DFT (PBEsol) run on Tl5Br4I in I4/mmm, no. 139 finished: electron effective mass m* = 0.31 m0
r2SCAN+SOC run on Ti2RuAu in P4/mmm, no. 123, tantalum atom occupying a titanium lattice site (Ta_Ti), sublattice concentration 1/16 finished: substitutional energy = 0.61 eV
r2SCAN+SOC run on MgGa3 in Pm-3m, no. 221 finished: calculated band gap Eg = 0.00 eV
r2SCAN meta-GGA run on (100) RaBe2P2 surface in I4/mmm, no. 139, 7.5 Å thick film finished: CBM depth below vacuum = 3.55 eV